r2SCAN+rVV10//rev-vdW-DF2 run on an adlayer of (CH3)3CN on Mo(321), 1.67 nm² cell (remark: not checked against measurements) finished: ΔEf per adsorbate at θ = 0.6 nm⁻² (ref. CH4(g), NH3(g), H2(g)) = 1.02 eV, ΔEf per adsorbate at θ = 1.2 nm⁻² (ref. CH4(g), NH3(g), H2(g)) = 0.99 eV, ΔEf per adsorbate at θ = 1.8 nm⁻² (ref. CH4(g), NH3(g), H2(g)) = 1.00 eV, ΔEf per adsorbate at θ = 2.4 nm⁻² (ref. CH4(g), NH3(g), H2(g)) = 1.02 eV, ΔEf per adsorbate at θ = 3.0 nm⁻² (ref. CH4(g), NH3(g), H2(g)) = 1.13 eV, ΔEf per adsorbate at θ = 3.6 nm⁻² (ref. CH4(g), NH3(g), H2(g)) = 1.21 eV
HSE06 (relaxed in HSE06) run on chlorine incorporated in place of oxygen in an amorphous InGaZnO4 network quenched at 3 kelvin per picosecond, original O coordination: 2 Zn at 2.02 and 2.10 Å, 2 In at 2.07 and 2.12 Å, electron chemical potential at the CBM, referred to half a molecule each of Cl2 and O2 (remark: a learned potential made the glass; not checked against measurements; one site in one model; includes a lasting rearrangement of the glass) finished: E_form, charge state +1 = 1.74 eV
r2SCAN+rVV10 run on freestanding (001)-oriented HfO2 thin film 6 cation layers thick, cut from the ferroelectric orthorhombic Pca2_1 phase, polarization along c, 1 F⁻ adsorbed on the positive surface and 1 H⁺ on the negative surface per 26 Å² cell (remark: not checked against measurements) finished: effective coordination number (ECoN) of cation layer 1 from the positive polar face = 5.5, effective coordination number (ECoN) of cation layer 2 from the positive polar face = 6.9, effective coordination number (ECoN) of cation layer 3 from the positive polar face = 6.8, effective coordination number (ECoN) of cation layer 4 from the positive polar face = 6.8, effective coordination number (ECoN) of cation layer 5 from the positive polar face = 6.7, effective coordination number (ECoN) of cation layer 6 from the positive polar face = 5.8
RPBE run on rock-salt titanium mononitride, C_N (remark: not checked against measurements) finished: Ω_rel = 1.2 Å^3, slope of the defect formation energy versus biaxial strain in the (001) plane (tensile positive) = -30 meV/%, slope of defect formation energy vs. axial tensile strain, uniaxial stress in the [100] direction = -12 meV/%
r2SCAN+rVV10 run on GaMe2Cl adsorbed on α-cristobalite SiO2(101) with 4.9 single silanols per nm², coverage 0.61 per nm², intact (remark: this method missed its lab check; counts from the monomer, though the vapour can be largely dimers) finished: adsorption energy E_ads (negative = exothermic) = -1.14 eV
ωB97M-V with measured sublimation enthalpies run on reaction Ru(C6H6)(chd)(g) + 12 (CH3)2NNH2(g) → Ru(s) + 12 CH3NCH2(g) + 12 HCN(g) + 19 H2(g), chd: 1,3-cyclohexadiene (remark: this method missed its lab check) finished: 298 K reaction enthalpy = 15.38 eV
RPBE//r2SCAN+rVV10 run on Si(111) with a monolayer of H (one on each outermost Si atom), etch step (*Si)GeCl3 + H2O(g) → *SiH + GeCl3(OH)(g) (H2O breaking the last Ge-Si back bond), 1.15 nm² supercell (remark: not checked against measurements) finished: initial-state adsorption energy Ead (negative for binding) = 0.02 eV, reaction energy ΔEr (free reactants → free products) = 0.02 eV, reaction energy before product desorption (relative to isolated reactants) = 0.16 eV, desorption energy of the gas-phase product = -0.14 eV
PBEsol ΔSCF on r2SCAN+rVV10 geometries run on Ir(111) surface with a 1/4 ML (2×2) oxygen overlayer in fcc hollow sites, surface O atom (bonded to Ir, and to C and Al of the adsorbate; 0.9 Å above the adsorbate-free surface's top heavy atom) beside reacted AlHMe2 (split into CH3Al (on Ir and O), H (on Ir) and CH3 (on O)), adsorption density 0.98 nm⁻² (remark: its lab check passed, but had no case like this; other products may be lower) finished: O 1s XPS peak position on a Fermi-referenced binding-energy scale calibrated with one measured line = 531.31 eV